{"formula": "Mo4Zr (100)", "sg": "No. 87", "case": "10.7 Å thick", "xc": "r2SCAN+rVV10", "surface energy [J/m^2]": 3.00}